Simulation summary

alpha-Sr3P2O8 [#166]; PBEsol; orientationally averaged effective hole mass (harmonic average) 1.963 m0
2H-copper scandium oxide, biaxial ε∥ = -2%, (0001) plane; GLLB-SC (remark: doubtful); orientationally averaged effective hole mass (harmonic average) 5.562 m0
ordered AlAs0.5Sb0.5 [#156]; PBE+D2; orientationally averaged effective hole mass (harmonic average) 0.225 m0
ordered GaP0.5As0.5 [#6], +2.4% (010) biaxial strain, out-of-plane dimension fixed; PBE (remark: doubtful: the gap is so narrow that the bands may be inverted); orientationally averaged effective hole mass (harmonic average) 0.056 m0
MgAl2HfO6 [#155]; LDA; orientationally averaged effective hole mass (harmonic average) 0.820 m0
ordered Hf0.5Zr0.5O2 [#115], +2.25% [110]/[001] shear strain; PBE (remark: doubtful); orientationally averaged effective hole mass (harmonic average) 1.326 m0
ScInAlN3 [#107]; rSCAN; orientationally averaged effective hole mass (harmonic average) 0.684 m0
Ti3Si3N8 [#174]; PBEsol; orientationally averaged effective hole mass (harmonic average) 1.732 m0
AlBNAs [#187]; vdW-DF-cx; orientationally averaged effective hole mass (harmonic average) 0.188 m0
Ga2InPAs2 [#119]; WC; orientationally averaged effective hole mass (harmonic average) 0.068 m0
Ba2ZrTiO6 [#25], uniaxially strained by +0.75% along [001]; WC (remark: doubtful); orientationally averaged effective hole mass (harmonic average) 1.264 m0
HfGeSi2O8 [#119], biaxial ε∥ = -1%, (001) plane; LAK; orientationally averaged effective hole mass (harmonic average) 1.975 m0
MgSnO2 [#6], keeping the CdSnO2 lattice; rev-vdW-DF2; orientationally averaged effective hole mass (harmonic average) 1.008 m0
PbCdSe2 [#8]; PBEsol (remark: doubtful); orientationally averaged effective hole mass (harmonic average) 0.348 m0
InGaAlP3 [#8], external pressure of 1 GPa; r2SCAN; orientationally averaged effective hole mass (harmonic average) 0.293 m0
InAl3P2As2 [#25], uniaxially strained by +0.8% along [100]; r2SCAN; orientationally averaged effective hole mass (harmonic average) 0.299 m0; strain energy Es 0.525 meV atom⁻¹; uniaxial stress (tension positive) 0.921 GPa
PbTiO2Te [#99]; WC; orientationally averaged effective hole mass (harmonic average) 0.484 m0
Sn2SbNbO6 [Amm2]; PBE; orientationally averaged effective hole mass (harmonic average) 0.577 m0
HgZnGa4S8 [#5]; r2SCAN; orientationally averaged effective hole mass (harmonic average) 0.510 m0
Cu2InAlO4 [#10]; LDA; orientationally averaged effective hole mass (harmonic average) 1.085 m0
ordered Hf0.4Zr0.6O2 [#166]; TPSS; orientationally averaged effective hole mass (harmonic average) 0.704 m0
HfSiO4 (hafnium orthosilicate) [#113], external pressure of 2.5 GPa; PBEsol; orientationally averaged effective hole mass (harmonic average) 2.159 m0
GeO2 (germanium oxide) [#20], biaxial ε∥ = -2%, (001) plane; PBE (remark: doubtful); orientationally averaged effective hole mass (harmonic average) 3.970 m0
LiCdF3 [Pm-3m]; BLYP (remark: doubtful); orientationally averaged effective hole mass (harmonic average) 1.082 m0